Q: What does one-shot HSE06 on r2SCAN+rVV10 orbitals and geometries give for a free-standing (011) slab of polar orthorhombic (Pca21) ZrO2 with 12 cation layers (polar axis c, bare, faces named by its polarization as cut) (remark: not checked against measurements)?
A: The polymorph energy of the bulk from which the slab was cut, measured from the monoclinic (P21/c) bulk is 62.4 meV per cation.

Q: What does LDA on r2SCAN+rVV10 geometries give for a free-standing (111) slab of polar orthorhombic (Pca21) Hf0.5Zr0.5O2 with 4 cation layers (polar axis c, Hf and Zr in alternate planes, bare) (remark: not checked against measurements)?
A: The polymorph energy of the bulk from which the slab was cut, measured from the monoclinic (P21/c) bulk is 43.3 meV per cation and the vacuum level (VL) offset of the +P face with respect to the −P face is -1.38 eV.

Q: What does LDA on r2SCAN+rVV10 geometries give for a freestanding (011)-oriented antipolar Pbca HfO2 thin film with a thickness of 5 cation layers (indexed on a 10.0 × 5.2 × 5.0 Å cell, bare) (remark: not checked against measurements)?
A: The polymorph energy of the bulk from which the slab was cut, measured from the monoclinic (P21/c) bulk is 28.9 meV per cation.